Calculated properties

Crystal; Space group; Functional; H–O nearest-neighbor distance [Å]; C–H nearest-neighbor distance [Å]; C–O nearest-neighbor distance [Å]; Shortest C–C distance [Å]; C–Br nearest-neighbor distance [Å]
C12H6O2Br4; No. 5; r²SCAN+rVV10; 0.98; 1.08; 1.34; 1.38; 1.89